ωB97M-V//ωB97X-D3(BJ) run on gas-phase dissociative ionization e⁻ + Ge(allyl)Me3 → GeMe3 + allyl⁺ + 2 e⁻ (remark: not checked against measurements) finished: thermochemical threshold energy at 0 K = 10.79 eV
B2GP-PLYP-D3(BJ)//ωB97X-D3(BJ) run on the gas-phase dissociative electron attachment e⁻ + CuH(acac) → CuH + acac⁻, acac: acetylacetonato (remark: not checked against measurements) finished: thermochemical threshold energy at 0 K = -0.69 eV
B2GP-PLYP-D3(BJ)//ωB97X-D3(BJ) run on gas-phase ion-pair formation e⁻ + SnCl3(NHtBu) → SnCl2(NHtBu)⁺ + Cl⁻ + e⁻ (remark: not checked against measurements) finished: thermochemical threshold energy at 0 K = 7.65 eV
PBE0-D3(BJ)//ωB97X-D3(BJ) run on the gas-phase dissociative ionization e⁻ + Me2S → SMe⁺ + CH3 + 2 e⁻, parent molecule: dimethyl sulfide (remark: not checked against measurements) finished: thermochemical threshold energy at 0 K = 12.15 eV
B2GP-PLYP-D3(BJ)//ωB97X-D3(BJ) run on loss of O⁻ from GeOF on gas-phase electron attachment to leave neutral GeF (remark: not checked against measurements) finished: thermochemical threshold energy at 0 K = 2.45 eV
r2SCAN-D4//ωB97X-D3(BJ) run on the gas-phase dissociative electron attachment e⁻ + SiF2Br2 → SiF2Br⁻ + Br (remark: not checked against measurements) finished: thermochemical threshold energy at 0 K = 1.48 eV
r2SCAN-D4//ωB97X-D3(BJ) run on dissociative electron attachment to gas-phase Rh(NH2)(OAc)2 forming NH2⁻ and Rh(OAc)2 (remark: not checked against measurements) finished: thermochemical threshold energy at 0 K = 1.54 eV
ωB97M-V//ωB97X-D3(BJ) run on RuCl⁺ + OH⁻ channel in the electron-impact ion-pair dissociation of gas-phase RuCl(OH) (remark: not checked against measurements) finished: thermochemical threshold energy at 0 K = 10.22 eV
PBE0-D3(BJ)//ωB97X-D3(BJ) run on gas-phase dissociative electron attachment e⁻ + Ru(OMe)3 → Ru(OMe)2⁻ + OCH3 (remark: not checked against measurements) finished: thermochemical threshold energy at 0 K = 1.33 eV
B2GP-PLYP-D3(BJ)//ωB97X-D3(BJ) run on loss of H⁻ from CH3I on gas-phase electron attachment to leave neutral CH2I (remark: not checked against measurements) finished: thermochemical threshold energy at 0 K = 3.70 eV
r2SCAN-D4//ωB97X-D3(BJ) run on the gas-phase ion-pair formation e⁻ + InMe2(iPr) → InMe2⁻ + iPr⁺ + e⁻ (remark: not checked against measurements) finished: thermochemical threshold energy at 0 K = 8.21 eV
B2GP-PLYP-D3(BJ)//ωB97X-D3(BJ) run on dissociative ionization of gaseous RuO2(OH)2 into RuO(OH)2 + O⁺ + 2 e⁻ by electron impact (remark: not checked against measurements; a ground state's spin is unsure) finished: thermochemical threshold energy at 0 K = 18.28 eV
CCSD(T)//ωB97X-D3(BJ) run on loss of Cl⁻ from MoF5Cl on gas-phase electron attachment to leave neutral MoF5 (remark: not checked against measurements; some of this molecule's thresholds have a large triples correction) finished: thermochemical threshold energy at 0 K = -1.50 eV
ωB97M-V//ωB97X-D3(BJ) run on gas-phase dissociative electron attachment e⁻ + Pd(allyl)(NH2) → Pd(allyl)⁻ (rearranged) + NH2 (remark: not checked against measurements) finished: thermochemical threshold energy at 0 K = 1.94 eV
ωB97M-V//ωB97X-D3(BJ) run on gas-phase YCl2⁺ production via e⁻ + YCl2(SH) → YCl2⁺ + SH + 2e⁻ (remark: not checked against measurements) finished: thermochemical threshold energy at 0 K = 10.62 eV
CCSD(T)//ωB97X-D3(BJ) run on Y(SH)2⁺ + SH⁻ channel in the electron-impact ion-pair dissociation of gas-phase Y(SH)3 (remark: not checked against measurements) finished: thermochemical threshold energy at 0 K = 8.12 eV
r2SCAN-D4//ωB97X-D3(BJ) run on gas-phase dissociative electron attachment e⁻ + GaCl2(dmp) → GaCl2 + dmp⁻, dmp: 3-dimethylaminopropyl (remark: not checked against measurements) finished: thermochemical threshold energy at 0 K = 4.03 eV
ωB97M-V//ωB97X-D3(BJ) run on gas-phase SnH(NH2)⁺ production via e⁻ + SnH(NH2)2 → SnH(NH2)⁺ + NH2 + 2e⁻ (remark: not checked against measurements) finished: thermochemical threshold energy at 0 K = 10.06 eV
PBE0-D3(BJ)//ωB97X-D3(BJ) run on the gas-phase ion-pair formation e⁻ + SnMeF → SnF⁺ + CH3⁻ + e⁻ (remark: not checked against measurements) finished: thermochemical threshold energy at 0 K = 9.72 eV
ωB97M-V//ωB97X-D3(BJ) run on gas-phase dissociative ionization e⁻ + GeMe3(CH2tBu) → GeMe2(CH2tBu)⁺ + CH3 + 2 e⁻ (remark: not checked against measurements) finished: thermochemical threshold energy at 0 K = 9.37 eV
ωB97M-V//ωB97X-D3(BJ) run on gas-phase dissociative ionization e⁻ + Si(NMe2)2(OiPr) → Si(NMe2)(OiPr)⁺ + NMe2 + 2 e⁻ (remark: not checked against measurements) finished: thermochemical threshold energy at 0 K = 9.67 eV
CCSD(T)//ωB97X-D3(BJ) run on gas-phase SeH⁺ production via e⁻ + SeH(SiH3) → SeH⁺ + SiH3 + 2e⁻ (remark: not checked against measurements) finished: thermochemical threshold energy at 0 K = 12.93 eV
ωB97M-V//ωB97X-D3(BJ) run on dissociative ionization of gas-phase PbF2 by electron impact to give PbF⁺ + F + 2e⁻ (remark: not checked against measurements) finished: thermochemical threshold energy at 0 K = 11.94 eV
ωB97M-V//ωB97X-D3(BJ) run on the gas-phase dissociative electron attachment e⁻ + MoCpCl → MoCl + Cp⁻ (remark: not checked against measurements) finished: thermochemical threshold energy at 0 K = 2.05 eV